Crystal	Space group	System	Method	Remark	Result
CaIrB	C2/m	-	PET-OMAD-S (machine-learned potential)	doubtful	bulk modulus 109 GPa
ScPt₂Si₂	#129	point defect Ti_Sc, 1 in 8	r2SCAN	-	substitution energy 1.26 eV
Ag₇Al₃	#2	-	r2SCAN	-	computed band gap 0.00 eV
Sr₂GeO₄	#11	neutral point defect Fᵢ, 28-atom cell	AK13	-	net spin moment of the cell 1 μB; largest spin moment on one atom 0.479 μB
CoPtNi₂	#119	(100) facet, 5.4 Å film	EAM (force field)	-	surface energy 2.34 J/m²
Ti5Cu2Ni	I4/mmm	-	HSE06	-	volume 14.7 Å³ per atom
Ba₂InPbP	#11	(010) facet, 4.7 Å film	HSE06	-	computed smallest direct gap 0.658 eV
LuAlO₃	#74	neutral point defect Liᵢ, 40-atom cell, from the pure elements	r²SCAN+rVV10	-	defect formation energy 4.38 eV
InGa₂Te₄	#121	-	PET-OMAD-S (machine-learned potential)	doubtful: it relaxed to a cell whose proportions differ from the given one's by over 8%	bulk modulus 24 GPa
Mg₃La₃PdAu₂	#189	(10-10) facet, 13.4 Å film	HSE06	doubtful: it includes the strain energy of another functional's geometry	surface energy 1.05 J/m²
Sc₃As₂Te	#194	neutral point defect Vac_As, 48-atom cell	TM	-	density of states within about 0.4 eV of the Fermi level 0.367 states/eV per atom
ZrNi2Al5	I4/mmm	(100) surface, 6.0 Å film	PBEsol	-	density of states within about 0.2 eV of the Fermi level 0.438 states/eV per atom